Simulation summary

According to r2SCAN, CaMg$_{4}$Ir (Pmma, #51) has an ε″ (interband, 3 eV) of 8.9 and an ε″ (interband, 5 eV) of 3.7. At the r2SCAN+rVV10 level, ZnC (P$\bar{3}$m1, #164) shows an ε″ (interband, 3 eV) of 14 and an ε″ (interband, 5 eV) of 7.8. At the r2SCAN level, Ba2PtGa (P21/m) shows an ε″ (interband, 0.5 eV) of 33, an ε″ (interband, 0.75 eV) of 35, an ε″ (interband, 1 eV) of 20, an ε″ (interband, 1.25 eV) of 18, an ε″ (interband, 1.5 eV) of 15 and an ε″ (interband, 2 eV) of 13. According to r2SCAN, Ba$_{2}$RuNbO$_{6}$ (Fm$\bar{3}$m, #225) has an ε″ (interband, 3 eV) of 10 and an ε″ (interband, 5 eV) of 5.5. At the r2SCAN level, MgIn$_{19}$ (P4/mmm, #123) shows an ε″ (interband, 3 eV) of 4.0 and an ε″ (interband, 5 eV) of 0.86. At the r2SCAN level, Cu$_{2}$Ag$_{5}$ (I4/mmm, #139) shows an ε″ (interband, 3 eV) of 3.7 and an ε″ (interband, 5 eV) of 3.9. According to r2SCAN, Ti$_{3}$CO (C2/c, #15) has an ε″ (interband, 0.5 eV) of 72, an ε″ (interband, 0.75 eV) of 53, an ε″ (interband, 1 eV) of 39, an ε″ (interband, 1.25 eV) of 28, an ε″ (interband, 1.5 eV) of 26 and an ε″ (interband, 2 eV) of 21. According to r2SCAN, Heusler CuAuZn2 (Fm-3m) has an ε″ (interband, 0.5 eV) of 58, an ε″ (interband, 0.75 eV) of 12, an ε″ (interband, 1 eV) of 4.7, an ε″ (interband, 1.25 eV) of 2.4, an ε″ (interband, 1.5 eV) of 1.4 and an ε″ (interband, 2 eV) of 0.75. According to r2SCAN+rVV10, SrSnP (P4/nmm, #129) has an ε″ (interband, 3 eV) of 7.0 and an ε″ (interband, 5 eV) of 9.5. According to r2SCAN, Tl2Cu2SeS3 (C2) has an ε″ (interband, 0.5 eV) of 8.1, an ε″ (interband, 0.75 eV) of 9.1, an ε″ (interband, 1 eV) of 15, an ε″ (interband, 1.25 eV) of 16, an ε″ (interband, 1.5 eV) of 12 and an ε″ (interband, 2 eV) of 8.3. At the r2SCAN level, SrCaInSn (F$\bar{4}$3m, #216) shows an ε″ (interband, 3 eV) of 7.6 and an ε″ (interband, 5 eV) of 4.8. At the r2SCAN level, MnAuZn$_{4}$ (P6/mmm, #191) shows an ε″ (interband, 0.5 eV) of 73, an ε″ (interband, 0.75 eV) of 54, an ε″ (interband, 1 eV) of 40, an ε″ (interband, 1.25 eV) of 32, an ε″ (interband, 1.5 eV) of 28 and an ε″ (interband, 2 eV) of 24.